hybrid DFT (HSE06) gives O on N's site next to S on N's site in BN [F-43m] (charge +1, spin 1/2, about Cs symmetry, nucleus: N with 4 B at 1.53 to 1.58 Å, 4.0 Å from the atom with the most spin) (remark: this charge is never the stable one) an a$_{iso}$(¹⁴N) of 11.4 MHz, a dipolar hyperfine coupling T of ¹⁴N (A∥ = A$_{iso}$ + 2T) of 0.56 MHz, a net spin within the atom's Voronoi cell of 0.013 electrons, a local s-channel spin population (PAW-sphere projection) of 0.003 electrons and a spin-up minus spin-down p occupation in the atom's PAW sphere of 0.006 electrons. ωB97M-V//ωB97X-D3(BJ) gives the gas-phase ligand exchange PtF6 + AlI3 → PtF5I + AlFI2 (remark: not checked against measurements; strong spin-orbit coupling is left out) a reaction enthalpy ΔH$_r$ (298 K) of -254.4 kJ mol⁻¹, a reaction free energy ΔG at 100 °C and 1 bar of -267.2 kJ mol⁻¹, a reaction free energy ΔG at 200 °C and 1 bar of -270.7 kJ mol⁻¹, a reaction free energy ΔG at 300 °C and 1 bar of -274.2 kJ mol⁻¹ and a reaction free energy ΔG at 400 °C and 1 bar of -277.7 kJ mol⁻¹. hybrid DFT (HSE06) predicts that Hg on Ge's site in diamond-cubic Ge [Fd-3m] (in its lowest form at each charge) (remark: the spin is unsure) has a lowest eigenvalue of the elastic dipole tensor in charge state 0 (positive for lattice expansion) of 2.2 eV, an intermediate eigenvalue of the elastic dipole tensor in charge state 0 (positive for lattice expansion) of 2.2 eV and a largest principal value of the elastic dipole tensor in charge state 0 (positive for lattice expansion) of 10.0 eV. r²SCAN+rVV10 gives In-doped SrZrO$_3$ perovskite with 1 In on Zr sites and 1 interstitial hydrogen per 8 f.u. (lowest-energy config. found, stress σ = 0, s.g. P1) (remark: not checked against measurements) a maximum displacement of oxygen atoms from their ideal sites of 0.61 Å, an average bond length d$_{av}$ of H of 0.977 Å, a shortest H–X bond (X = any bonded atom) of 0.977 Å and an effective coordination number of H of 1. binary-encounter-Bethe (BEB) theory on G0W0 levels//ωB97X-D3(BJ) predicts that gaseous TaCl4(OEt) (name: tetrachloro(ethoxo)tantalum) (remark: not checked against measurements) has a total electron-impact ionization cross section at 100 eV of 24.4 Å², a total electron-impact ionization cross section at 200 eV of 19.2 Å², a total electron-impact ionization cross section at 500 eV of 11.2 Å² and a total electron-impact ionization cross section at 1000 eV of 6.73 Å². r²SCAN on HSE06 geometries predicts that Sb on Si's site next to Se on Si's site in diamond cubic Si [Fd-3m] (charge 0, spin 1/2, about C3v symmetry, nucleus: Si with 4 Si at 2.36 Å, 5.8 Å from the atom with the most spin, mean of 6 alike) (remark: probably depends on the cell's size) has a net spin within the atom's Voronoi cell of 0.008 electrons. DFT (LDA) gives polar orthorhombic (Pca21) HfO2 with C on 1.56% of the anion sites and compensating vacancies on 1.56% of the O sites (stress-free, Hf32CO62 cell) (remark: not checked against measurements) a calculated bandgap (counting any defect levels) of 2.59 eV. ωB97M-V/SMD//B3LYP-D4 gives the second transition state in the aqueous cleavage of the Si-N bond of Si(SiH3)2(NH2)-NHSiH3 (a cluster model of silicon-rich nitride) by water (helped by H3PO4) (3 further explicit waters, etchant at 1 mol/L, associative path; at this point: H transfer) a Si–N(leaving group) Wiberg bond index of 0.69, a partial charge on the central Si from IAO population analysis of 0.88 e and an IAO atomic charge on the departing N atom of -1.04 e. RPBE on rescaled r²SCAN geometries gives S$_{i}$ migration in TiAl$_3$ (titanium trialuminide) [#139] (remark: not checked against measurements) a 3D migration energy barrier E$_m$ without zero-point correction of 1.03 eV and an energy barrier to diffusion in 3D with zero-point vibrational energy from r2SCAN of 1.00 eV. B3LYP-D4/C-PCM predicts that the intermediate state in Ga-O bond cleavage by HF(aq) in Ga$_2$O$_3$ modeled as the cluster GaCl$_2$(H$_2$O)-OGa(OH)$_2$(H$_2$O) (3 further explicit waters, etchant at 1 mol/L, a path on which the metal first binds the new group; at this point: with the bond whole and a new group other than water on the metal) has a length of the Ga–O bond to the leaving group of 1.874 Å, a gallium–fluorine distance in the new bond of 1.827 Å and a new bond–leaving group bond angle of 105 deg. BEEF-vdW on rescaled rev-vdW-DF2 geometries predicts that subsurface interstitial O under the Co/Si-terminated CoSi(100) surface (the most weakly bound atom of an adsorbed layer of 5.1 O atoms/nm² (4 per cell), with the others left on the surface, most stable site 2.15 to 4.3 Å deep) (remark: the same calculation in rev-vdW-DF2 missed its lab check on pure metals) has an E − E(O on surface) of 3.07 eV. DFT (r2SCAN) predicts that one carbon atom introduced into the amorphous Ti$_{35}$Si$_{22}$N$_{43}$ structure (in one cell, at the most stable site, with nearby atoms Si 1.88, Ti 2.04, Ti 2.05, Ti 2.22, Ti 2.22 Å away) (remark: a most stable site has a host atom moved to another place, and a lower one may have been missed; a learned potential made the glass) has a net Bader charge of the carbon atom of -2.03 e, a rough estimate of the partial volume of carbon of 10.0 Å^3, a change in total magnetic moment of the supercell when C is added of -1.06 μ_B and a maximum host-atom displacement (N atom) of 4.28 Å.